compound & symmetry & case & method & remark & result \\
\hline
amorphous In-Ga-Zn oxide (In:Ga:Zn = 1:3:2) & - & O atom (neighbours Ga at 1.80 Å (which has 3 O), Zn at 1.94 Å (4 O), Zn at 2.01 Å (4 O); 1.85 Å from the defect) at an O vacancy (charge +1; the missing O was bonded to 2 Ga and 1 Zn; nearest metals Ga at 1.6 Å, Ga at 1.9 Å, Zn at 2.1 Å, Zn at 3.8 Å and Ga at 3.8 Å) & LAK on r2SCAN geometries & a learned potential made the glass; this form is never the stable one in HSE06 & l = 0 component of the spin population in the atom's PAW augmentation sphere 0.006 electrons; atomic p spin population (PAW sphere) 0.070 electrons \\
H-substituted beta-Ga₂O₃ (C2/m, O-site fraction 1.67%, dopant concentration 9.5×10²⁰ cm⁻³) & - & periodically repeated neutral dopants, site with 3 Ga neighbors (1 tetrahedrally coordinated), r2SCAN lattice constants of the pristine host, site symmetry m, no SOC & HSE06 on r2SCAN geometries & this method missed its lab check; another form is close in energy, and other methods may prefer it & BM shift (undoped host, RBA, same electron density n) 1.058 eV; rigid-band conductivity effective mass of the pure host at the same free-electron density 0.413 m_0; rigid-band unscreened plasma energy of the pristine host at equal electron density 1.78 eV \\
Ru_i in amorphous La₂Si₂O₇ & - & charge state q = +1, electron chemical potential at midgap, average over the cells' most stable sites & HSE06 on r2SCAN geometries & not checked against measurements; a learned potential made the glass & dissolution energy with respect to a free Ru atom -2.77 eV \\
a-HfO₂ surface at a coverage of 6.7 OH/nm² & - & band of the torsion of OH bonded to Hf (the lower in wavenumber of 2 such; one mode per cell), simulation cell of 1.2 nm² & r2SCAN+rVV10 & such values missed their lab check in r2SCAN+rVV10; one small patch, and a learned potential made the glass; less sure, as it couples to atoms that were held & harm. freq. 382 cm^-1 \\
the aqueous equilibrium [SbCl2(OH)(H2O)] + Cl⁻ + H⁺ ⇌ [SbCl3(H2O)] + H2O & - & - & PBE0-D3(BJ)/SMD//B3LYP-D4 with 12 explicit outer waters & not checked against measurements, and ωB97M-V/SMD's mean absolute error on binding constants is 1.8 log units & log Keq at 25 °C -3.3 \\
cubic Mo & Im3̄m & vacancy-assisted diffusion of substitutional chromium on molybdenum sites, path: the lowest for long-range travel & RPBE & a rival form or path lies close; the same calculation in PBEsol missed its lab check & lowest eigenvalue of the saddle-point elastic dipole tensor relative to the orientation-averaged ground state (positive for lattice expansion) -3.8 eV; middle principal value of the elastic dipole difference between the transition state and the orientational average of the ground state, positive for expansion 2.4 eV; largest principal value of the saddle-point elastic dipole tensor relative to the orientationally averaged ground-state dipole tensor (positive for lattice expansion) 2.7 eV \\
amorphous indium zinc oxide with an atomic In:Zn ratio of 1:3 & - & O atom (bonded to 3 In and 1 Zn; 2.93 Å from the defect) at an O vacancy holding one H (charge +1; as H on metal; the missing O was bonded to 2 In and 2 Zn; nearest metals In at 2.1 Å, Zn at 2.2 Å, In at 2.5 Å, Zn at 2.7 Å and Zn at 2.7 Å) & HSE06 on r2SCAN geometries & such values missed their lab check; a learned potential made the glass & ¹⁷O NMR quadrupolar coupling parameter C_Q 4.03 MHz \\
cubic RuAl & Pm3̄m & under uniaxial tension along [221], all other stress components relaxed & r²SCAN & run without spin, though a magnetic state lies lower at the highest stress; past the first instability in r2SCAN & minimum Ru–Al distance at maximum stress among atoms that are neighbors in the unstrained crystal 2.52 Å; longest Ru-Al distance at maximum stress among pairs that are neighbours in the undeformed lattice 3.03 Å; shortest interatomic distance d(Ru–Ru) at the highest stress for pairs that were neighbours before straining 2.97 Å; length of the longest original Ru–Ru bond at the stress maximum 3.15 Å; shortest interatomic distance d(Al–Al) at the highest stress for pairs that were neighbours before straining 2.97 Å; length of the longest original Al–Al bond at the stress maximum 3.15 Å \\